Computed values

fcc Cu symmetric tilt Σ5 (310)/[001] GB with In solute (Γ = 1/0.81 atoms/nm²) was studied in r2SCAN meta-GGA (remark: this method missed its lab check), where its impurity segregation energy from substitutional solution in bulk copper, energetically most favourable site (negative if bound) equals -1.05 eV.